Simulation summary

InGa2AsSb2 in P3m1, #156, As_In^0 center, relative to the pure elements, supercell of 24 atoms | MACE-MPA-0 (machine-learned potential) | E_f 0.79 eV